complex formed between HfI4 and SiH3OH in the gas phase before they react to yield Hf(OSiH3)I3 and HI, singlet; second reactant: a molecular model of a lone silanol, in its smallest model; surface modeled: silica by ωB97M-V//ωB97X-D3(BJ) (remark: not checked against measurements) => ΔH_298 with respect to the isolated reactants -64.9 kJ/mol